Computed values

Task: estimate the PBEsol ΔSCF on r2SCAN+rVV10 geometries result for a Cl atom (in Cl2OV; bonded to V) of the adsorbed product of the step O-H* + VOCl3 → O-VOCl2* + HCl on hydroxyl-covered monoclinic HfO2(-111) with OH densities of 2.3 nm⁻² (terminal) and 2.3 nm⁻² (bridging) (θ = 0.76 nm⁻²) (remark: its lab check passed, but had no case like this; the product may have lower forms).
Answer: binding energy Eb of the chlorine 2p3/2 level with respect to the vacuum level of the surface without adsorbates (calibrated to one measured line) 203.53 eV